r2SCAN+SOC run on ScAlCO [P6_3mc], holes in the valence band finished: thermopower at 300 K for a doping level of 1e+18 cm⁻³ = 575 μV/K, thermopower at 300 K for a doping level of 1e+19 cm⁻³ = 377 μV/K, thermopower at 300 K for a doping level of 1e+20 cm⁻³ = 189 μV/K, thermopower at 300 K for a doping level of 1e+21 cm⁻³ = 64 μV/K
HSE06+SOC run on MgPt3O6 [Cmmm], holes in the valence band finished: thermopower at 300 K for a doping level of 1e+18 cm⁻³ = 681 μV/K, thermopower at 300 K for a doping level of 1e+19 cm⁻³ = 482 μV/K, thermopower at 300 K for a doping level of 1e+20 cm⁻³ = 282 μV/K, thermopower at 300 K for a doping level of 1e+21 cm⁻³ = 67 μV/K
HSE06+SOC run on Al2CO [R-3m], holes in the valence band finished: thermopower at 300 K for a doping level of 1e+18 cm⁻³ = 613 μV/K, thermopower at 300 K for a doping level of 1e+19 cm⁻³ = 415 μV/K, thermopower at 300 K for a doping level of 1e+20 cm⁻³ = 216 μV/K, thermopower at 300 K for a doping level of 1e+21 cm⁻³ = 43 μV/K
r2SCAN+SOC run on GeP3 [R-3m], negative charge carriers (e⁻) (remark: The undoped crystal's own electrons and holes change the coefficient by 10 μV/K or more up to 10²¹ per cm³ at 300 K, up to 10²¹ at 600 K and up to 10²¹ at 900 K, and the second set's often at heavier doping and lower temperature too. Those values, of which some even have their sign reversed, hang on the overlap, and on giving electrons and holes the same relaxation time. r2SCAN can close a real gap. HSE06 gives these bands no gap) finished: thermopower at 300 K for a doping level of 1e+18 cm⁻³ = 3 μV/K, thermopower at 300 K for a doping level of 1e+19 cm⁻³ = 3 μV/K, thermopower at 300 K for a doping level of 1e+20 cm⁻³ = 3 μV/K, thermopower at 300 K for a doping level of 1e+21 cm⁻³ = 4 μV/K